Si(100)-2×1 surface saturated with H–Si–Si–OH dimers, all oriented the same way within a row, N atom (in a molecule with no bond to the surface; bonded to H and 2 C) of intact adsorbed imidazole, coverage = 0.85/nm2 | r²SCAN ΔSCF on r²SCAN+rVV10 geometries (remark: the surface is metastable, as it has a lower form) | N 1s BE (vs. E_vac of the adsorbate-free surface, one-point calibration to experiment) 406.18 eV
alpha-quartz SiO2 in P3221, Hf on Si's site next to interstitial Na, net spin 0 μB at charge +1 and 1 μB at charge 0 | r²SCAN + one-dimensional multiphonon theory with HSE06 coupling (remark: one charge is never the lowest (negative U); from an extrapolated curve; near or past the s-wave limit, so it only shows fast capture; such values missed their lab check badly, and real capture can be far faster) | direct multiphonon electron capture cross-section at 300 K, charge state +1 5.3e-13 cm²
La2Si2O7 glass, reaction Si-O + HBr → Si-Br + H-O of one molecule with one Si-O bond, search over bonds of this kind, lowest result | rev-vdW-DF2 on r²SCAN+rVV10 geometries (remark: barely checked against measurements; a learned potential made the glass; probably about 0.2 eV too low, to judge by coupled cluster on molecules; the search is unsure in glasses with a metal; the molecule may have easier ways to react) | relative TS energy ΔETS (w.r.t. the gas-phase reactant and guest-free glass) 1.26 eV
pristine Mo(110), C atom (bonded to H, 2 C and Mo, and to Mo of the surface; one of 2 alike) of intact adsorbed Mo(C6H6)2, coverage = 0.89/nm2 | r²SCAN+rVV10 (remark: partly dissociated, with a bond stretched by over 18%) | C–H bond length 1.09 Å | shortest C–C bond length 1.45 Å | length of the longest carbon–carbon bond 1.50 Å | C–Mo bond length 2.34 Å | C–Mo bond length to the surface 2.52 Å | height above the topmost non-hydrogen atom of the adsorbate-free surface 2.6 Å
wurtzite ZnO with gallium substituted on 4.17% of cation sites and a compensating cation-vacancy concentration of 2.08% of cation sites, stress-free, one Zn45Ga2O48 SQS, homogeneous ferroelectric reversal along the path through the layered-hexagonal nonpolar reference | DFT-LDA (remark: not checked against measurements) | energy barrier for polarization reversal 106.8 meV per formula unit | energy of the polarization-reversed state with respect to the starting state, for a fixed dopant arrangement 0.4 meV per formula unit
perovskite BaZrO3 with 1 Sc for Zr and 1 Ta for Zr in 8 formula units, lowest arrangement found, stress-free, space group P2/m, pseudocubic axes a ≤ b ≤ c | DFT-LDA (remark: the same calculation in r2SCAN+rVV10 missed its lab check; its symmetry isn't settled) | wavenumber of the soft transverse optical phonon polarised along a 110 cm^-1 | soft-mode frequency along the b axis 113 cm^-1 | c-axis soft-mode frequency 118 cm^-1 | soft-mode fraction of the ionic dielectric constant along a 0.47 | soft-mode fraction of the ionic dielectric tensor component ε_ion,bb 0.47 | soft-mode share of the c-axis lattice permittivity 0.37
O vacancy with added H and F near the interface of SiO2 on the polar faces of 4H-SiC, d = 0.9 Å into a-SiO2 from interface 1, 4H-SiC(0001) Si face / a-SiO2 | r²SCAN (remark: one site in one model; a metastable level in HSE06; the same calculation in HSE06 missed its lab check) | ε(+2/+1) − E_VBM, 4H-SiC 1.86 eV
initially adsorbate-free CoSi2(111) with an outermost Si-Co-Si trilayer, bearing 12.8 adsorbed Br atoms per nm², removal of one surface atom as Co(g), 1.10 nm² supercell | rev-vdW-DF2//r²SCAN+rVV10 (remark: not checked against measurements; a rebuilt layer, which a real surface needn't reach; an upper bound) | ΔE_removal at the most favorable site found, with any ligands drawn from the surface 6.48 eV